Within a dielectric-dependent hybrid + SOC, the junction between β-Ga1.5Al0.5O3 and β-Al0.5In0.25Ga1.25O3, coherently strained to (001)-oriented β-Ga1.5Al0.5O3 is found to have a CBM of the second layer relative to the first layer of -0.239 eV, a computed bandgap of the first layer of 5.547 eV and a computed bandgap of the second layer of 5.241 eV. Within HSE06 + SOC, MgS0.0625Se0.9375/In0.5625Ga0.4375As on In0.5625Ga0.4375As(110) (remark: this method failed a lab check: barrier for electrons) is found to have a CBM of the second layer relative to the first layer of -1.044 eV. Al0.375Ga0.625As/AlAs0.5625P0.4375 on GaAs(001) was studied in HSE06 + SOC, where its CBM of the second layer relative to the first layer equals -0.415 eV, its VBM of the first layer relative to the second layer equals 0.516 eV, its computed bandgap of the first layer equals 1.812 eV and its computed bandgap of the second layer equals 1.914 eV. Within HSE06 + SOC, the junction between ZnTe0.125S0.875 and Cd0.25Zn0.75S, coherently strained to (001)-oriented ZnSe is found to have a CBM of the second layer relative to the first layer of -0.220 eV, a VBM of the first layer relative to the second layer of 0.516 eV, a computed bandgap of the first layer of 2.437 eV and a computed bandgap of the second layer of 2.732 eV. MgS0.9375Te0.0625/MgS0.8125Se0.1875 on GaAs(001) was studied in HSE06 + SOC, where its CBM of the second layer relative to the first layer equals -0.018 eV, its VBM of the first layer relative to the second layer equals 0.493 eV, its computed bandgap of the first layer equals 3.631 eV and its computed bandgap of the second layer equals 4.106 eV. the junction between LaSc0.75Al0.25O3 and PbTiO3, coherently strained to (001)-oriented SrTiO3 was studied in a dielectric-dependent hybrid + SOC (remark: this method failed a lab check: barrier for electrons), where its CBM of the second layer relative to the first layer equals -2.888 eV. the junction between NaNbO3 and KSbO3, coherently strained to (001)-oriented LSAT was studied in a dielectric-dependent hybrid + SOC (remark: this method failed a lab check: barrier for electrons), where its CBM of the second layer relative to the first layer equals -1.994 eV. the junction between Si and Ge, coherently strained to (001)-oriented Si0.5625Ge0.4375 was studied in HSE06 + SOC, where its CBM of the second layer relative to the first layer equals 0.658 eV, its VBM of the first layer relative to the second layer equals -0.821 eV, its computed bandgap of the first layer equals 0.835 eV and its computed bandgap of the second layer equals 0.672 eV. Experimentally, the interface of Si with Ge has a conduction band offset of 0.23 eV (in size, 298 K, n-Ge on p-Si heterojunction, capacitance-voltage) and a valence band offset of 0.74 eV (Ge's edge is the higher, (100) face, pseudomorphic, strained Ge on Si substrate; derived using calculated deformation potentials, core-level photoemission). Within HSE06 + SOC, the junction between Ga0.625In0.375Sb and Al0.5625In0.4375Sb, coherently strained to (110)-oriented In0.125Al0.875Sb is found to have a CBM of the second layer relative to the first layer of 0.577 eV, a VBM of the first layer relative to the second layer of 0.223 eV, a computed bandgap of the first layer of 0.295 eV and a computed bandgap of the second layer of 1.096 eV. Si0.15625Ge0.84375/Si0.28125Ge0.71875 on Si0.28125Ge0.71875(110) was studied in HSE06 + SOC, where its CBM of the second layer relative to the first layer equals -0.061 eV, its VBM of the first layer relative to the second layer equals 0.134 eV, its computed bandgap of the first layer equals 0.875 eV and its computed bandgap of the second layer equals 0.948 eV. Al0.375Ga0.625As0.375Sb0.625/Al0.9375Ga0.0625As0.8125Sb0.1875 on InP(001) was studied in HSE06 + SOC, where its CBM of the second layer relative to the first layer equals -0.217 eV, its VBM of the first layer relative to the second layer equals 0.594 eV, its computed bandgap of the first layer equals 1.163 eV and its computed bandgap of the second layer equals 1.539 eV. the junction between Cd0.625Hg0.375Te and Cd0.875Mg0.125Se0.25Te0.75, coherently strained to (001)-oriented CdTe was studied in HSE06 + SOC, where its CBM of the second layer relative to the first layer equals 0.348 eV, its VBM of the first layer relative to the second layer equals 0.316 eV, its computed bandgap of the first layer equals 0.603 eV and its computed bandgap of the second layer equals 1.268 eV. Within HSE06 + SOC, the junction between In0.25Al0.75As0.3125P0.6875 and Ga0.4375Al0.5625As, coherently strained to (001)-oriented GaAs is found to have a CBM of the second layer relative to the first layer of 0.307 eV, a VBM of the first layer relative to the second layer of -0.379 eV, a computed bandgap of the first layer of 2.029 eV and a computed bandgap of the second layer of 1.956 eV. Within HSE06 + SOC, the junction between In0.6875Al0.3125As0.875P0.125 and In0.875Ga0.125As0.125P0.875, coherently strained to (001)-oriented InP is found to have a CBM of the second layer relative to the first layer of -0.064 eV, a VBM of the first layer relative to the second layer of 0.190 eV, a computed bandgap of the first layer of 1.113 eV and a computed bandgap of the second layer of 1.239 eV. Within a dielectric-dependent hybrid + SOC, the junction between Bi0.5La0.5InO3 and LaLu0.5In0.5O3, coherently strained to (001)-oriented LaLu0.5In0.5O3 (remark: this method failed a lab check: barrier for electrons) is found to have a CBM of the second layer relative to the first layer of 1.618 eV. BaZr0.75Ti0.25O3/LaLuO3 on BaZr0.75Ti0.25O3(001) was studied in a dielectric-dependent hybrid + SOC (remark: this method failed a lab check: barrier for electrons), where its CBM of the second layer relative to the first layer equals 2.796 eV.